1. tetragonal Ca$_4$NiBN$_4$ [#123]: r2SCAN (remark: the magnetic order is undecided) net magnetization 0.10 Bohr magnetons per atom
2. trigonal Pt$_3$SbTe$_2$ [#164]: r2SCAN+rVV10 net magnetization 0.00 Bohr magnetons per atom
3. α′-Ag$_3$In [#221]: r2SCAN ρ 9.92 g/cm^3, signed distance to the hull of all other phases (positive above) 13 meV atom⁻¹, cohesive energy E$_c$ 2.79 eV/atom, Fermi-level density of states 0.29 per eV per atom
4. Ba3Te2O9 [P63/mmc]: r2SCAN, of the electrons alone, at long wavelengths n 1.829, n$_{max}$ − n$_{min}$ 0.070